DFT results

At the HSE level, Zr substituting for Hf paired with W substituting for Hf (Zr(Hf)–W(Hf)) in monoclinic hafnium oxide (space group P21/c, No. 14) (charge +1, spin 1/2, about C1 symmetry, nucleus: W with 7 O at 1.91 to 2.21 Å, part of the defect and with the most spin) shows an integrated spin magnetization in the atom's Voronoi volume of 0.764 electrons, a site-projected net spin of s character (PAW sphere) of 0.042 electrons, a net p-electron spin within the atom's projector augmented-wave sphere of 0.003 electrons and an atomic d spin population ρd (PAW sphere) of 0.743 electrons. At the r2SCAN on HSE06 geometries level, Be substituting for Si (Be(Si)) in 4H-silicon carbide (space group P63mc, No. 186) (4H polytype, charge 0, spin 1, on the hexagonal site of Si, about Cs symmetry, nucleus: Si with 4 C at 1.87 to 1.90 Å, 1.87 Å from the atom with the most spin, mean of 2 alike, the higher in isotropic coupling's size of 2 such) shows an integrated spin magnetization in the atom's Voronoi volume of 0.004 electrons. According to HSE, interstitial W in zinc-blende SiGe (space group F-43m) (an ordered alloy, charge +1, spin 1/2, about C3v symmetry, nucleus: Si with 4 Ge at 2.40 to 2.41 Å, 6.04 Å from the atom with the most spin, mean of 3 alike) (remark: sensitive to the k-mesh) has an integrated spin magnetization in the atom's Voronoi volume of 0.007 electrons, a site-projected net spin of s character (PAW sphere) of 0.001 electrons and a net p-electron spin within the atom's projector augmented-wave sphere of 0.003 electrons. At the r2SCAN on HSE06 geometries level, Zr on Y's site next to interstitial O in cubic Y2O3 (space group Ia-3) (charge 0, spin 1/2, on the Y site with 6 O at a mean 2.28 Å, about C1 symmetry, nucleus: Y with 7 O at 2.24 to 2.48 Å, 2.3 Å from the atom with the most spin) (remark: this charge is never the stable one) shows an integrated spin magnetization in the atom's Voronoi volume of -0.005 electrons. According to DD-PBE0 on HSE06 geometries, Au substituting for Ga (Au(Ga)) in GaAs (gallium arsenide) (charge 0, spin 1, about C3v symmetry, nucleus: Ga with 4 As at 2.45 to 2.47 Å, 3.99 Å from the atom with the most spin, mean of 6 alike) (remark: the ground state is unsure; sensitive to the k-mesh) has an integrated spin magnetization in the atom's Voronoi volume of 0.019 electrons. At the DD-PBE0 on HSE06 geometries level, Au on Si's site next to interstitial Mn in diamond cubic Si (space group Fd-3m) (charge +1, spin 3/2, about C3v symmetry, nucleus: Si with 4 Si at 2.35 to 2.42 Å and 1 Mn at 2.77 Å, 2.77 Å from the atom with the most spin, mean of 3 alike) (remark: may be spin-contaminated; sensitive to the k-mesh) shows an integrated spin magnetization in the atom's Voronoi volume of 0.031 electrons. At the HSE level, Mn substituting for Si (Mn(Si)) in sinoite (disilicon dinitride oxide) (charge -1, spin 2, about C1 symmetry, nucleus: Si with 1 O at 1.64 Å and 3 N at 1.67 to 1.74 Å, 3.13 Å from the atom with the most spin) shows an integrated spin magnetization in the atom's Voronoi volume of 0.013 electrons, a site-projected net spin of s character (PAW sphere) of 0.002 electrons, a net p-electron spin within the atom's projector augmented-wave sphere of 0.004 electrons and an atomic d spin population ρd (PAW sphere) of 0.004 electrons. According to r2SCAN on HSE06 geometries, Ti substituting for Hf paired with F substituting for O (Ti(Hf)–F(O)) in HfSiO4 (hafnium silicate) (space group I41/amd, No. 141) (charge -1, spin 1, about Cs symmetry, nucleus: Hf with 8 O at 2.10 to 2.31 Å, 3.55 Å from the atom with the most spin) has an integrated spin magnetization in the atom's Voronoi volume of 0.007 electrons. According to PBEsol on HSE06 geometries, Cl substituting for O paired with C substituting for O (Cl(O)–C(O)) in baddeleyite (zirconia) (charge 0, spin 1/2, on the O site with 4 Zr at a mean 2.21 Å and the O site with 3 Zr at a mean 2.09 Å, about C1 symmetry, nucleus: Zr with 6 O at 2.03 to 2.22 Å and 1 Cl at 2.44 Å, 4.71 Å from the atom with the most spin) (remark: this charge is never the stable one) has an integrated spin magnetization in the atom's Voronoi volume of 0.014 electrons. At the DD-PBE0 on HSE06 geometries level, Bi substituting for La (Bi(La)) in hexagonal lanthanum oxide (charge +1, spin 1/2, about C3v symmetry, nucleus: La with 7 O at 2.35 to 2.74 Å, 3.58 Å from the atom with the most spin, mean of 3 alike) (remark: this charge is never the stable one) shows an integrated spin magnetization in the atom's Voronoi volume of -0.003 electrons. At the PBEsol on HSE06 geometries level, Mn substituting for Ga paired with Be substituting for Ga (Mn(Ga)–Be(Ga)) in GaN (gallium nitride) (charge +1, spin 1, about Cs symmetry, nucleus: Mn with 4 N at 1.72 to 1.84 Å, part of the defect and with the most spin) shows an integrated spin magnetization in the atom's Voronoi volume of 1.759 electrons. According to PBEsol on HSE06 geometries, Si substituting for Al paired with Sc substituting for Al (Si(Al)–Sc(Al)) in AlN (aluminum nitride) (charge 0, spin 1/2, about C1 symmetry, nucleus: Sc with 4 N at 2.05 to 2.13 Å, part of the defect and with the most spin) has an integrated spin magnetization in the atom's Voronoi volume of 0.284 electrons. At the r2SCAN on HSE06 geometries level, Mn substituting for Hf (Mn(Hf)) in ordered Hf0.5Zr0.5O2 (space group Pc, No. 7) (polar orthorhombic phase, Hf and Zr in alternate (001) planes, charge -2, spin 5/2, about C1 symmetry, nucleus: Hf with 7 O at 2.05 to 2.28 Å, 3.69 Å from the atom with the most spin) shows an integrated spin magnetization in the atom's Voronoi volume of 0.007 electrons. At the HSE level, F substituting for O paired with Al substituting for Sn (F(O)–Al(Sn)) in rutile tin dioxide (charge +1, spin 1/2, about Cs symmetry, nucleus: F with 2 Sn at 2.18 to 2.19 Å and 1 Al at 2.21 Å, part of the defect, 2.98 Å from the atom with the most spin) shows an integrated spin magnetization in the atom's Voronoi volume of -0.001 electrons and a net p-electron spin within the atom's projector augmented-wave sphere of -0.001 electrons. According to PBEsol on HSE06 geometries, Ge on Si's site next to Mg on Si's site in α-quartz SiO2 (space group P3221) (charge -1, spin 1/2, about C1 symmetry, nucleus: Si with 4 O at 1.61 to 1.63 Å, 3.76 Å from the atom with the most spin) (remark: HSE06, which gave the structure, may spread the hole too far) has an integrated spin magnetization in the atom's Voronoi volume of 0.002 electrons. At the DD-PBE0 on HSE06 geometries level, Ti on Ga's site next to interstitial O in beta-Ga2O3 (space group C2/m) (charge 0, spin 1/2, on the Ga site with 6 O at a mean 2.00 Å, about C1 symmetry, nucleus: Ti with 7 O at 1.92 to 2.22 Å, part of the defect, 1.93 Å from the atom with the most spin) (remark: this charge is never the stable one) shows an integrated spin magnetization in the atom's Voronoi volume of -0.027 electrons. According to DD-PBE0 on HSE06 geometries, interstitial H (H(i)) in Ge (germanium) (at the measured lattice, charge 0, spin 1/2, about D3d symmetry, nucleus: Ge with 4 Ge at 2.45 Å, 4.02 Å from the atom with the most spin, mean of 12 alike) (remark: this charge is never the stable one; probably depends on the cell's size) has an integrated spin magnetization in the atom's Voronoi volume of 0.003 electrons.